formula  space group  case  functional  remark  substitution energy [eV]
In5AlN4As2  P3m1  Cd substituting for In (site 1 of 5), 1 in 15  DFT-PBEsol  -  -0.12
Cu3Sn  P63/mmc  Pb substitutional on Cu (Pb_Cu), 1/18 substitution  DFT-PBEsol  doubtful  2.13
In6Ga2As5Sb3  Cm  Sn substitutional on Sb (Sn_Sb) (site 2 of 3), 1/6 substitution  DFT-r2SCAN  -  0.91
Ti2VMo5  I4/mmm  Ta substitutional on vanadium (Ta_V), 1/4 substitution  PET-OMat-S (machine-learned potential)  -  -0.19
SrCd2As2  P-3m1  Cu substitutional on Cd (Cu_Cd), 1/12 substitution  DFT-PBEsol  doubtful  0.84
Ti4Co  I4/m  Ir substitutional on Co (Ir_Co), 1/5 substitution  DFT-PBEsol  -  -1.33
Nb6MnRh  Pm-3  Ir substitutional on Rh (Ir_Rh), 1/4 substitution  PET-MAD-S 1.6 (machine-learned potential)  -  -0.62
Sr2MgAu4Si3  P-4m2  Ge substitutional on Si (Ge_Si) (4-fold site), 1/12 substitution  DFT-r2SCAN  -  -0.16
SrV2O5  Pmmn  Cr substitutional on vanadium (Cr_V), 1/8 substitution  r2SCAN+rVV10  -  1.94
LaPd  Pnma  Au substitutional on Pd (Au_Pd), 1/16 substitution  DFT-HSE06  -  0.24
enargite Cu3AsS4  -  Zn substitutional on As (Zn_As), 1/4 substitution  r2SCAN+rVV10  -  -0.90
CsLi2H3O3  P21/m  Se substitutional on O (Se_O) (site 2 of 3), 1/12 substitution  r2SCAN+rVV10  -  2.82
Be2SnSiAs4  I-4  Ga substituting for Be (site 2 of 2), 1 in 10  DFT-HSE06  doubtful: it includes the strain energy of another functional's geometry  1.01
Sc2GaAl3N6  P4mm  Y substituting for Sc (site 1 of 2), 1 in 8  optB86b-vdW  doubtful: it includes the strain energy of another functional's geometry  1.72
Sc2H2ClBr3  P3m1  S substitutional on Br (S_Br) (site 3 of 3), 1/12 substitution  rVV10  -  2.05
La3Pd4Ge4  C2/m  Ga substitutional on Ge (Ga_Ge) (5-fold site), 1/12 substitution  DFT-HSE06  doubtful: it includes the strain energy of another functional's geometry  0.07
Mg2SiO4  P-3m1  C substituting for O (site 1 of 2), 1 in 24  DFT-PBEsol  -  9.25
Zr2NiSi2  C2/m  Sb substitutional on Si (Sb_Si) (4-fold site), 1/12 substitution  DFT-PBEsol  -  1.23
chalcopyrite CuGaTe2  -  Fe substitutional on Cu (Fe_Cu), 1/8 substitution  r2SCAN+rVV10  doubtful: it includes the strain energy of another functional's geometry  0.84
NbRh  Pmma  Ag substituting for Nb (site 1 of 2), 1 in 12  DFT-PBEsol  -  1.11
Rh2Si  Pnma  Ga substitutional on Si (Ga_Si), 1/8 substitution  DFT-HSE06  -  0.90
Y5ScN6  C2/m  P substitutional on N (P_N) (site 2 of 2), 1/24 substitution  DFT-PBEsol  -  2.29
Cd3Zn2Se2Te3  Cm  Hg substitutional on Cd (Hg_Cd) (next to 4 Se), 1/9 substitution  AM05  doubtful: it includes the strain energy of another functional's geometry  0.73
TaCoSi  Pnma  Al substitutional on Si (Al_Si), 1/8 substitution  DFT-r2SCAN  -  1.43